DFT results

Formula  Symmetry  Case  Functional  Result  observed
Cs2RbTlCl4  I4/mmm  +1% uniaxial strain along [001]  PBEsol+D3(BJ)  lowest optical phonon at the zone centre (negative if imaginary) -25.06 cm⁻¹  -
Sc4RhIn  P4/mmm  -  GGA-PBEsol  lowest optical phonon at the zone centre (negative if imaginary) 73.06 cm⁻¹  -
In2S3  Imm2  +2% uniaxial strain along [100], other dimensions held  GGA-PBEsol  lowest optical phonon at the zone centre (negative if imaginary) 41.27 cm⁻¹  -
Al2AsSb  P-4m2  +1.2% biaxial strain in the (001) plane  GGA-PBEsol  lowest optical phonon at the zone centre (negative if imaginary) 74.94 cm⁻¹; mean lattice thermal conductivity at 300 K 36.98 W/(m K); lattice thermal conductivity across the c axis at 300 K 38.78 W/(m K); lattice thermal conductivity along the c axis at 300 K 33.40 W/(m K); mean lattice thermal conductivity at 300 K with a single isotope of each element 37.59 W/(m K)  -
YTlSe2  P63/mmc  +2% biaxial strain in the (0001) plane  r²SCAN  lowest optical phonon at the zone centre (negative if imaginary) 32.55 cm⁻¹; mean electronic relative permittivity 7.053; long-wavelength refractive index (mean over directions) 2.656; birefringence (extraordinary less ordinary index) 0.101  -
SrEuPt2Ge6  Amm2  -  PET-OMat-S (machine-learned potential)  lowest optical phonon at the zone centre (negative if imaginary) 63.20 cm⁻¹  -
δ′-NbN  P63/mmc  -1.6% uniaxial strain along [0001]  SevenNet-l3i5 (machine-learned potential)  lowest optical phonon at the zone centre (negative if imaginary) 151.9 cm⁻¹  -
LaRhSi2  R-3m  -  GGA-PBEsol  lowest optical phonon at the zone centre (negative if imaginary) 128.5 cm⁻¹; resistivity from phonons at 300 K (in the basal plane) 26.39 μΩ cm; resistivity from phonons at 300 K (along c) 48.44 μΩ cm; electron-phonon coupling constant λ 0.356; electrons' mean free path at 300 K 6.887 nm  -
Zr2CuAs4  P-4m2  +0.75% biaxial strain in the (001) plane  MACE-MPA-0 (machine-learned potential)  lowest optical phonon at the zone centre (negative if imaginary) 83.12 cm⁻¹  -
Mg2ScPd2  C2/m  -  GGA-PBEsol  lowest optical phonon at the zone centre (negative if imaginary) 84.59 cm⁻¹  -
Co4HfNbSi4  Cmmm  +2.4% uniaxial strain along [100]  HSE06  lowest optical phonon at the zone centre (negative if imaginary) 111.9 cm⁻¹  -
Sr2HgO2Cl2  C2/m  -1% biaxial strain in the (001) plane  GGA-PBEsol  lowest optical phonon at the zone centre (negative if imaginary) 36.06 cm⁻¹; mean electronic relative permittivity 3.650; long-wavelength refractive index (mean over directions) 1.911  -
NiSbTe  Pmn21  -  PET-OMat-S (machine-learned potential)  lowest optical phonon at the zone centre (negative if imaginary) 72.65 cm⁻¹  -
Li4BaSb2  R-3m  -  r²SCAN  lowest optical phonon at the zone centre (negative if imaginary) 62.72 cm⁻¹  -
wurtzite CdS  P63mc  +0.75% shear strain between [0001] and [1-100]  GGA-PBEsol  lowest optical phonon at the zone centre (negative if imaginary) 43.93 cm⁻¹; mean lattice thermal conductivity at 300 K 12.94 W/(m K); lattice thermal conductivity across the c axis at 300 K 12.77 W/(m K); lattice thermal conductivity along the c axis at 300 K 13.27 W/(m K); mean lattice thermal conductivity at 300 K with a single isotope of each element 13.57 W/(m K)  unstrained CdS (P63mc): thermal conductivity 20 W/(m K) (300 K, approximate), thermal conductivity 20 W/(m K) (along c, 300 K); unstrained CdS (greenockite, P63mc): thermal conductivity 14 W/(m K) (in the basal plane)
Ti3S2Se4  P-3m1  -  r2SCAN+rVV10  lowest optical phonon at the zone centre (negative if imaginary) 24.96 cm⁻¹  -